Calculated properties

cobalt substituting for ruthenium at the Σ7 (321)[-111] symmetric tilt grain boundary in CsCl-type RuAl (substituting on the most open Ru site, one solute atom per 1.00 nm²) was studied in r²SCAN (remark: not checked against measurements), where its solute segregation energy, referenced to a substitutional site in bulk RuAl (negative values favour segregation) equals 0.33 eV.
Hf0.5Zr0.5O2 (polar orthorhombic Pca2₁) doped with Sc on 12.5% of the cation sublattice and charge-balanced by vacancies on 3.12% of O sites (clamped to the polar phase's (111) plane at 0% biaxial strain, in its own lowest orientation, one quasi-random Hf14Zr14Sc4O62 cell) was studied in LDA (remark: not checked against measurements), where its total energy relative to the ferroelectric orthorhombic (Pca2_1) film equals 0.0 meV per formula unit.
Within binary-encounter-Bethe (BEB) theory on G0W0 levels//ωB97X-D3(BJ), gaseous La(iPr-fmd) (name: (N,N'-diisopropylformamidinato)lanthanum) (remark: not checked against measurements; a ground state's spin is unsure) is found to have a total ionisation cross section σ_ion for 50 eV electrons of 32.6 Å², a total ionisation cross section σ_ion for 70 eV electrons of 33.1 Å², a total ionisation cross section σ_ion for 100 eV electrons of 31.3 Å², a total ionisation cross section σ_ion for 200 eV electrons of 24.0 Å², a total ionisation cross section σ_ion for 500 eV electrons of 13.8 Å² and a total ionisation cross section σ_ion for 1000 eV electrons of 8.27 Å².
an Be atom dissolved interstitially in amorphous Ni60Nb40 (relaxed from the largest voids, mean over sites) was studied in r²SCAN (remark: not checked against measurements; a learned potential made the glass; other atoms move most in some hops), where its dissolution energy at the saddle point of the lowest-barrier hop, relative to bulk Be equals 0.78 eV.
solid Re(Me)4O (molecular crystal, space group C2/c, 2 formula units per primitive cell) was studied in r2SCAN+rVV10//rev-vdW-DF2 (remark: the same calculation in rev-vdW-DF2 missed its lab check on differences between like compounds; melting and decomposition are ignored), where its log10(p_vap/Pa) at -50 °C equals -2.5, its log10(p_vap/Pa) at 0 °C equals 0.6, its log10(p_vap/Pa) at 25 °C equals 1.8, its log10(p_vap/Pa) at 50 °C equals 2.8 and its temperature giving 1 Torr saturation vapor pressure over the solid equals 306 K.
Within r2SCAN+rVV10, an antiparallel bilayer of GaSe-type AlS on GaS with its upper layer shifted 1/6 of the cell's long diagonal from AbbA AccA stacking (sites lettered from the bottom, anions in capitals, strained to a common lattice, AbbA BaaB is at 1/3) (remark: not checked against measurements) is found to have a ΔE relative to AbbA BaaB stacking of 36.82 meV per unit cell, a vertical separation between the closest atomic planes of neighboring layers of 3.566 Å and an out-of-plane potential difference (top minus bottom, in vacuum) of 13.6 mV.
A nitrogen-for-arsenic substitution complexed with the arsenic vacancy (N_As–V_As) in zincblende AsGa (net spin 1 μB at charge 0 and 0 μB at charge -1, in a metastable form at charge 0) was studied in HSE06 (remark: one charge is never the lowest (negative U); such energies were too low in their lab check), where its vertical photoluminescence energy for electron capture at charge 0 equals 0.09 eV and its vertical optical transition energy for hole ionization at q = 0 equals 1.26 eV.
Within harmonic transition-state theory on optB88-vdW//rev-vdW-DF2, the reaction CN* → C* + N* on Sc/Si-terminated ScSi(010) (axes c < a < b) (remark: the same calculation in rev-vdW-DF2 missed its lab check on barriers) is found to have a 200 °C forward rate constant, log10(k/s⁻¹) of -8.3, a 300 °C forward rate constant, log10(k/s⁻¹) of -4.7 and a 400 °C forward rate constant, log10(k/s⁻¹) of -2.2.
A magnesium-for-hafnium substitution complexed with a scandium-for-hafnium substitution (Mg_Hf–Sc_Hf) in HfO4Zr (space group Pc) (polar orthorhombic phase, Hf and Zr in alternate (001) planes, charge -1, atom: O with 1 O at 1.50 Å, 1 Sc at 2.17 Å, 1 Mg at 2.29 Å and 2 Zr at 2.31 to 2.85 Å, 2.2 Å from the defect) was studied in r²SCAN, where its QTAIM atomic charge of O in the ground state equals -0.78 e and its change in O Bader charge relative to the perfect crystal equals 0.54 e.
the F-decorated V_N near the interface between Si3N4 and the polar GaN surfaces (1.4 Å into the GaN from interface 1, the Ga face, (0001), of GaN against Si3N4) was studied in HISS (remark: one site in one model; a lower state of another sort isn't counted; not checked against measurements), where its F binding energy Eb (free-atom reference, positive if bound, EF at the GaN CBM) equals 4.28 eV.
Within r2SCAN+rVV10, the reaction W-O + NH3 → W-NH2 + H-O of one molecule with one W-O bond in WO3 (amorphous) (at one 1.94 Å bond picked for a low transition state, with the attacked W bonded to 5 O, and the leaving O to 2 W at an angle of 105° to the bond) (remark: this method missed its lab check on reaction energies; a learned potential made the glass; other bonds change too; its cells are open ones, with large voids; the search is unsure in glasses with a metal; counted from a lower form of the glass) is found to have a change in Gibbs free energy on reaction at 1 bar per gaseous species and 25 °C of -0.23 eV, a change in Gibbs free energy on reaction at 1 bar per gaseous species and 400 °C of 0.38 eV and a change in Gibbs free energy on reaction at 1 bar per gaseous species and 900 °C of 1.14 eV.
Within harmonic transition-state theory on RPBE//rev-vdW-DF2, the reaction Ru(EtCp)(dmpd)* → Ru(CH3C(CH2)CHC(CH2)CH2)(EtCp)* + H* on Ru(10-15) precovered with 1.2 (EtCp) per nm² (1.69 nm² cell, dmpd: 2,4-dimethylpentadienyl) (remark: may be too fast, as any rise to the separated fragments isn't counted) is found to have a 200 °C forward rate constant, log10(k/s⁻¹) of 4.5, a 300 °C forward rate constant, log10(k/s⁻¹) of 5.9, a 400 °C forward rate constant, log10(k/s⁻¹) of 7.0 and a log₁₀ of the reaction probability per gas-surface collision at 300 °C, without blocking by the layer of -5.6.
Within transition-state theory on HSE06-D3(BJ)//r2SCAN+rVV10, the reaction AlCl3 → AlCl2* + Cl* (dissociative adsorption) on anatase TiO2(101), bare (1.16 nm² cell) (remark: r2SCAN+rVV10 missed its lab check on barriers) is found to have a log10(k/s⁻¹) from the adsorbed state at 100 °C of -0.3, a log10(k/s⁻¹) from the adsorbed state at 200 °C of 2.4, a log10(k/s⁻¹) from the adsorbed state at 300 °C of 4.2 and a log10(k/s⁻¹) from the adsorbed state at 400 °C of 5.4.
Al/W co-substituted Pca2₁ HfO2 (Al on 6.25% of cation sites, W on 3.12% of cation sites) (stress-free, one quasi-random Hf29Al2WO64 cell, uniform polarization reversal with oxygen crossing the cation planes, through Pbcm) was studied in r2SCAN+rVV10 (remark: this method missed its lab check; real films switch at far lower fields), where its theoretical intrinsic coercivity from the steepest slope of the polarization-reversal path, forward equals 16.4 MV/cm and its Ec,int from the path's maximum slope, backward direction equals 16.8 MV/cm.
Within PBEsol ΔSCF on r2SCAN+rVV10 geometries, a surface F atom (bonded to Si of the adsorbate; 0.1 Å above the adsorbate-free surface's top heavy atom) beside reacted SiH2I2 (split into FH2ISi (with F from the slab, with no bond to the surface) and I (on Zn)) on wurtzite ZnO(10-10) bearing 11.9 F per nm² after fluorination (coverage 0.75 per nm²) (remark: its lab check passed, but had no case like this; the surface is metastable, as it has a lower form; other products may be lower) is found to have a binding energy Eb of the fluorine 1s level with respect to the vacuum level of the surface without adsorbates (calibrated to one measured line) of 692.48 eV.
AsIn (space group F-43m) (under a constant hydrostatic pressure of 4 GPa, in tension along [100], other stresses relaxed, stress and strain counted from the hydrostatic state) was studied in r²SCAN, where its bond distance r_In–As (bond with the largest elongation, ε_tensile = 12.5%) equals 2.636 Å, its bond distance r_In–As (bond with the largest elongation, ε_tensile = 15%) equals 2.649 Å, its bond distance r_In–As (bond with the largest elongation, ε_tensile = 17.5%) equals 2.664 Å and its bond distance r_In–As (bond with the largest elongation, ε_tensile = 20%) equals 2.679 Å.